| crystal | system | functional | remark | result |
|---|---|---|---|---|
| amorphous ternary oxide containing gallium and zinc in a mole ratio of 1 to 1 | O atom (bonded to 2 Ga and 1 Zn at 1.85 to 1.95 Å) (the higher in coupling of 2 such), non-defective cell, melt-quench realization 8 | LAK on r²SCAN geometries | such values missed their lab check; a learned potential made the glass | ¹⁷O quadrupole coupling constant (C_Q) 5.94 MHz |
| amorphous ternary oxide containing gallium and zinc in a mole ratio of 2 to 1 | O atom (bonded to 1 Ga and 2 Zn; to 2 Ga and 2 Zn without the defect; 3.07 Å from the defect) at interstitial H (charge +1; as a hydroxyl; nearest metals Zn at 2.4 Å, Zn at 2.5 Å, Ga at 2.6 Å, Zn at 2.7 Å and Ga at 3.0 Å) | r²SCAN | such values missed their lab check; a learned potential made the glass; includes a lasting rearrangement of the glass | ¹⁷O quadrupole coupling constant (C_Q) -3.57 MHz; η (EFG) 0.63 |
| amorphous In-Ga oxide (In:Ga = 1:2) | O atom (bonded to 1 In and 2 Ga; 3.97 Å from the defect) at an O vacancy with one H 2.3 Å away (charge -1; as H on metal; the missing O was bonded to 1 In and 3 Ga; the metals nearest to the vacant site are Ga at 1.6 Å, Ga at 1.7 Å, Ga at 2.3 Å, In at 2.7 Å and Ga at 3.3 Å) | HSE06 on r²SCAN geometries | such values missed their lab check; a learned potential made the glass; metals trap two of the electrons, and in HSE06 such forms are almost never as stable as charge +1 | ¹⁷O quadrupole coupling constant (C_Q) -5.60 MHz |
| amorphous InGaZnO_x (In/Ga/Zn molar ratio 2/3/1) | O atom (bonded to 3 Ga; 3.93 Å from the defect) at interstitial H (charge -1; as a hydroxyl; nearest metals Ga at 2.1 Å, Ga at 2.3 Å, In at 2.4 Å, Zn at 2.7 Å and Zn at 3.2 Å) | LAK on r²SCAN geometries | such values missed their lab check; a learned potential made the glass; the structure isn't a minimum in HSE06; metals trap two of the electrons, and in HSE06 such forms are almost never as stable as charge +1 | ¹⁷O quadrupole coupling constant (C_Q) 4.84 MHz |